First-principles data

r2SCAN+rVV10 predicts that the reaction O(surface) + 2 HF(g) → 2 F(surface) + H2O(g) on initially bare monoclinic HfO2(-111), after replacing 1.5 O per nm² by 2 F each (1.31 nm² cell) (remark: not checked against measurements) has a mean reaction energy between zero coverage and this coverage of -2.63 eV and an interval-averaged reaction energy (coverage from 0.8/nm² to the current coverage) of -2.56 eV.
PBEsol (partly with r2SCAN force constants) + T-matrix and Boltzmann transport predicts that Be on Ge's site in diamond-cubic Ge (Fd-3m) (charge -2, no free-carrier scattering, 1e20 defects/cm³) (remark: the same calculation in r2SCAN missed its lab check on dopants that give free carriers; from a small supercell, whose images affect the defect strongly; the host's gap nearly or wholly closes in this functional) has a thermal conductivity (lattice part, 200 K) of 58.6 W m⁻¹ K⁻¹, a thermal conductivity (lattice part, 400 K) of 30.1 W m⁻¹ K⁻¹ and a thermal conductivity (lattice part, 600 K) of 19.7 W m⁻¹ K⁻¹.
B2GP-PLYP-D3(BJ)//ωB97X-D3(BJ) gives the process SnH$_2$Cl$_2$(g) + e⁻ → SnH$_2$Cl(g) + Cl⁺(g) + 2e⁻ (remark: not checked against measurements) a thermodynamic threshold energy at 0 K of 16.74 eV.
r2SCAN+rVV10 predicts that a Cl atom (in ClF, which has no bond to the surface; bonded to F) of reacted ClF3 (split into ClF (with no bond to the surface) and 2 × F (on Si)) on (111) face of silicon whose topmost atoms each carry a single hydrogen atom (θ = 0.87 nm⁻²) (remark: other products may be lower) has a bond length d(Cl-F) of 1.65 Å and a height z (z = 0 at the top heavy atom of the adsorbate-free surface) of 3.7 Å.
HSE06 (partly with r2SCAN force constants) + T-matrix and Boltzmann transport predicts that carbon-site bismuth (BiC) in 4H-CSi (4H structure, h site of the C sublattice, defect charge +1, scattering by free carriers omitted, mean over directions) (remark: the same calculation in r2SCAN missed its lab check on dopants that give free carriers; the defect's scattering is probably a little low; from a small supercell, whose images affect the defect strongly) has a κ$_{lat}$(300 K) at a defect concentration of 1×10¹⁷ cm⁻³ of 466 W m⁻¹ K⁻¹, a κ$_{lat}$(300 K) at a defect concentration of 1×10¹⁸ cm⁻³ of 432 W m⁻¹ K⁻¹, a κ$_{lat}$(300 K) at a defect concentration of 1×10¹⁹ cm⁻³ of 310 W m⁻¹ K⁻¹ and a phonon thermal conductivity at 300 K and a defect density of 1 × 10²⁰ cm⁻³ of 126 W m⁻¹ K⁻¹.
collision-limit rate theory on r2SCAN-D4//ωB97X-D3(BJ) predicts that the gas-phase reaction Al(CH3CH(CH3)O)(CH3)2 + Si(NH2)(OSiH3)3 → Al(NHSi(OSiH3)3)(CH3)2 + CH3CH(CH3)OH (second reactant: a molecular model of an amino group on oxide; surface modeled: silicon oxynitride) (remark: not checked against measurements; no saddle was found, and the real rate may be far lower; the pair has a much lower bound form, so the molecule may stay on the site instead; the new group bends back onto the metal, which a surface may not allow) has a log10 of an upper limit on the rate constant (cm³ molecule⁻¹ s⁻¹) at 100 °C in the high-pressure limit of -15.7, a log10 of an upper limit on the rate constant (cm³ molecule⁻¹ s⁻¹) at 200 °C in the high-pressure limit of -14.7, a log10 of an upper limit on the rate constant (cm³ molecule⁻¹ s⁻¹) at 300 °C in the high-pressure limit of -14.1 and a log10 of an upper limit on the rate constant (cm³ molecule⁻¹ s⁻¹) at 400 °C in the high-pressure limit of -13.6.
PBE0-D3(BJ)//ωB97X-D3(BJ) gives dissociative ionization of gaseous W(CO)$_4$(PF$_3$) by electron impact to give W(CO)$_4$ + PF$_3$⁺ + 2 e⁻ (remark: not checked against measurements) a thermodynamic threshold energy at 0 K of 13.02 eV.
r2SCAN meta-GGA gives an O atom (bonded to 1 In, 2 Ga and 1 Zn; 2.70 Å from the defect) at interstitial H (charge -1; as H on metal; nearest metals Ga at 1.6 Å, In at 2.5 Å, In at 2.8 Å, In at 3.1 Å and Ga at 3.2 Å) in non-crystalline InGaZnO$_4$ (remark: not checked against measurements; a learned potential made the glass; usually not the lowest form at this charge; without the cell's charged background, about 0.2 eV higher per unit of positive charge; with the core hole its sign may differ) an initial-state chemical shift of the O 1s binding energy from its mean in the defect-free film of 0.25 eV and an initial-state O 1s core-level binding energy shift relative to the same atom in the defect-free structure of -0.20 eV.
a collision-limit estimate on ωB97M(2)//PBE0-D3(BJ) gives the gas-phase reaction SeMe(OMe) → SeMe + OMe (remark: not checked against measurements) an upper-bound log10 k(p→∞) at 200 °C, with k in s⁻¹ of -7.2, an upper-bound log10 k(p→∞) at 300 °C, with k in s⁻¹ of -2.8 and an upper-bound log10 k(p→∞) at 400 °C, with k in s⁻¹ of 0.2.
harmonic transition-state theory on rev-vdW-DF2 predicts that the step NH$_2$* + O* → NH* + OH* on the Si-terminated (112) facet of the tetragonal phase of WSi$_2$ (remark: this method missed its lab check on barriers) has a log10 of the reverse reaction rate per site in s⁻¹ at unit coverages and 300 °C of 3.8.
HSE06 hybrid DFT gives a fluorine interstitial paired with oxygen-site fluorine (F$_{i}$–F$_{O}$) in alpha-quartz O$_2$Si (lowest-energy structure taken separately for each charge) (remark: the pair may not be bound; not checked against measurements) a charge-state -2 relaxation volume, Fermi level pinned to the valence band edge of 21.7 Å^3, a defect relaxation volume in charge state -2 at E$_F$ = E$_{CBM}$ of -11.9 Å^3, a change in formation energy per unit tensile biaxial strain in the (001) plane for charge state -2 with the Fermi level at the valence band maximum of -83 meV/%, a strain sensitivity of the defect formation energy under [100] uniaxial tensile stress, signed minimum over orientations (q = -2, Fermi level at VBM) of -43 meV/% and a max ∂E$_{form}$/∂ε for [100] uniaxial stress, tension positive, maximum taken over orientations, charge state q = -2, ε$_F$ = VBM of -33 meV/%.
rev-vdW-DF2 predicts that CH$_2$CH(ads) on CH$_3$C-precovered Ir(111) with a CH$_3$C areal density of 3.9 × 10^14 cm⁻² (1.03 nm² of surface per periodic cell) (remark: this method missed its lab check on clean surfaces; an adsorbed state may be short-lived) has an adsorption energy relative to that on the clean surface (positive = destabilized) of 0.24 eV.